Calculated properties

α-SnO (P4/nmm), N on O's site next to a vacancy of O, charge +1, C1 symmetry, atom: the defect's N, with 4 Sn as neighbours by r2SCAN -> on-site force constant (stiffest axis, with all other atoms held) 15.7 eV/Å², on-site force constant (middle axis, with all other atoms held) 9.23 eV/Å², on-site force constant (softest axis, with all other atoms held) 8.95 eV/Å²